Calculated properties

bare W(110) versus 4H-SiC(0001), with one H on each top Si atom, initial uptake of tetrakis(dimethylamido)hafnium after the inhibitor (dimethylamino)trimethylsilane (100 Pa; a layer with a one-molecule gap in each cell wherever it stays), precursor at 10 Pa | transition-state theory on rev-vdW-DF2//r2SCAN+rVV10 (no better than guessing on published processes) (remark: this method missed its lab check on sticking probabilities; first steps on ideal surfaces, not a film's selectivity; this approach missed its lab check on selectivity; uptake on H-terminated SiC is rough; uptake on W(110) may be too high) | log10 of the uptake rate on W(110) over that on H-terminated SiC (150 °C): 15.1 | log10 of the uptake rate on W(110) over that on H-terminated SiC (250 °C): 14.0 | log10 of the uptake rate on W(110) over that on H-terminated SiC (350 °C): 13.2